We ran transition-state theory with Eckart tunneling on r2SCAN-D4//ωB97X-D3(BJ) on the gas-phase abstraction Ir(acac)3 + CH3 → Ir(CH3C(O)CHC(CH2)O)(acac)2 + CH4 (acac: acetylacetonate) (remark: not checked against measurements) and found that its log10 k at 100 °C (high-pressure limit, k in cm³ molecule⁻¹ s⁻¹) is -15.4, its log10 k at 200 °C (high-pressure limit, k in cm³ molecule⁻¹ s⁻¹) is -15.0, its log10 k at 300 °C (high-pressure limit, k in cm³ molecule⁻¹ s⁻¹) is -14.6 and its log10 k at 400 °C (high-pressure limit, k in cm³ molecule⁻¹ s⁻¹) is -14.3.
When interstitial Mn in RhSi in Pnma is calculated with PBEsol on r2SCAN geometries (remark: not checked against measurements), the Mn defect formation energy (reference: elemental bulk Mn) is 2.80 eV.
When lanthanum at the hafnium position paired with lanthanum at the hafnium position in hafnon (hafnium silicate) (charge 0, spin 1, about C1 symmetry, nucleus: La with 8 O at 2.26 to 2.48 Å, part of the defect, 4.83 Å from the atom with the most spin) is calculated with HSE06 (remark: the defect's images may have set the spin's place), the Voronoi spin population of the atom is 0.012 electrons, the s contribution to the site's PAW-sphere spin magnetisation is 0.002 electrons, the PAW-sphere p spin population of the atom is 0.020 electrons, the atomic d spin population ρ<sub>d</sub> (PAW sphere) is -0.010 electrons and the atomic f spin population ρ<sub>f</sub> (PAW sphere) is 0.001 electrons.
We ran r2SCAN+rVV10 on a surface O atom (bonded to Si, and to Zn of the adsorbate; accepting an H bond from N; level with the adsorbate-free surface's top heavy atom) beside the adsorbed product of the step O-H* + ZnEt2 → O-ZnEt* + C2H6 on β-Si<sub>3</sub>N<sub>4</sub> (0001) facet functionalized with OH at 6.0/nm² and NH at 6.0/nm² (at a coverage of 0.67/nm²) (remark: the surface is metastable, as it has a lower form; the product may have lower forms) and found that its bonded O–Si distance is 1.60 angstrom, its O–Zn bond length to the adsorbate is 1.79 angstrom and its r(H···A) as hydrogen-bond acceptor from N–H is 2.12 angstrom.
We ran LAK on r2SCAN geometries on an O atom (bonded to 1 Ga and 3 Zn; to 2 Ga and 2 Zn without the defect; 1.87 Å from the defect) at an O vacancy (charge +2; the missing O was bonded to 4 Zn; nearest metals Zn at 1.9 Å, Zn at 2.1 Å, Zn at 2.4 Å, Zn at 3.0 Å and Zn at 3.3 Å) in Ga-Zn-O in the amorphous phase (Ga:Zn at. ratio 1:2) (remark: such values missed their lab check; a learned potential made the glass; the sign means little, as η is near 1) and found that its ¹⁷O quadrupole coupling C_Q (eQV_zz/h) is -2.57 MHz.
We ran r2SCAN ΔSCF on r2SCAN+rVV10 geometries on a Cl atom (in Cl3Si; bonded to Si, and to Pt of the surface) of reacted SiHCl3 (split into Cl3Si (on Pt) and H (on Pt)) on pristine platinum (111) substrate (at a coverage of 0.94/nm²) (remark: its lab check passed, but had no case like this; other products may be lower) and found that its BE(Cl 2p3/2) relative to the Fermi edge with single-line experimental calibration is 198.65 eV.
When randomly placed interstitial N atoms in IrAl in Pm-3m (11.8 per 100 lattice sites, begun on the site that a learned potential chose) is calculated with PBEsol (remark: the interstitials may not be on their most stable site; many interstitials left their starting site), the density of states at the Fermi level is 0.23 states/(eV atom).
We ran HSE06 ΔSCF on r2SCAN+rVV10 geometries on a surface O atom (bonded to H and 2 La, and to Hf of the adsorbate; 0.1 Å below the adsorbate-free surface's top heavy atom) beside the adsorbed product of the step O-Hf(C5H5)(NMe2)2* + H2O → O-Hf(C5H5)(NMe2)(OH)* + HNMe2 (earlier: HfCp(NMe2)3 binds at O-H and loses NMe2 as HNMe2) on hydroxylated hexagonal La<sub>2</sub>O<sub>3</sub>(0001) surface at a coverage of 10.0 OH nm⁻² (at a coverage of 0.83/nm²) (remark: its lab check passed, but had no case like this; one of several forms of this termination; the surface is metastable, as it has a lower form; the product may have lower forms; a little less sure, as it converged slowly) and found that its BE(O 1s) relative to E<sub>vac</sub> of the surface prior to adsorption (single-line experimental calibration) is 534.85 eV.
When the gas-phase silylation reaction RuOF<sub>4</sub> + SiHCl<sub>3</sub> → RuO(SiCl<sub>3</sub>)F<sub>3</sub> + HF is calculated with ωB97X-D3(BJ), the d(Ru-F) for the reacting bond of reactant 1 is 1.83 angstrom, the Mayer bond order of the first reactant's reacting ruthenium–fluorine bond is 0.83, the atomic charge of Ru in the first reactant from Hirshfeld population analysis is 1.00 e, the H–Si bond length (reacting bond, second reactant) is 1.47 angstrom and the MBO(H–Si) for the reacting bond in the second reactant is 0.94.
When an O atom (bonded to 3 In and 1 Ga; 3.30 Å from the defect) at an O vacancy (charge 0; the missing O was bonded to 1 In and 2 Ga; nearest metals Ga at 1.5 Å, In at 1.6 Å, Ga at 2.6 Å, Ga at 3.3 Å and In at 3.4 Å) in In-Ga-O in the amorphous phase (In:Ga at. ratio 1:1) is calculated with LAK on r2SCAN geometries (remark: such values missed their lab check; a learned potential made the glass), the ¹⁷O quadrupole coupling C_Q (eQV_zz/h) is -3.20 MHz.
When a free-standing (010) film of 6 cation layers cut from polar orthorhombic (Pca21) Hf0.5Zr0.5O2 (polar axis c, Hf and Zr in alternate planes, with 2 HCl taken up on each face per 27 Å² cell) is calculated with HSE06 on r2SCAN+rVV10 geometries (remark: not checked against measurements; the bare film is only metastable; sensitive to the arrangement of H), the Δ(E<sub>vac</sub> − E<sub>VBM</sub>) relative to the bare film (bulk VBM, mean of the two faces) is 1.05 eV.
When cubic BN (F-43m) with Cd on 3.12% of the B sites (2.7×10²¹ cm⁻³) (periodic array of neutral dopants, at the undoped r2SCAN lattice, no spin-orbit coupling) is calculated with r2SCAN (remark: not checked against measurements; the valence band edge is ill-defined), the theoretical mean energy of the majority-spin in-gap impurity band above the valence band maximum is 0.41 eV, the theoretical onset of the in-gap majority-spin impurity band (VBM set to zero) is 0.30 eV, the theoretical E<sub>top</sub> − E<sub>VBM</sub> of the majority-spin in-gap impurity band is 0.57 eV, the in-gap impurity band filling (majority spin) is 100 %, the dopant (Cd) contribution to the spin-majority defect band in the gap is 19 % and the fraction of the majority-spin in-gap impurity band localized on the nearest neighbors of Cd is 40 %.